Calculated properties

r2SCAN+U gives La₄FeAl₃O₁₂ in R3̄c a modulus of rigidity of 96 GPa and a Young's modulus of 248 GPa.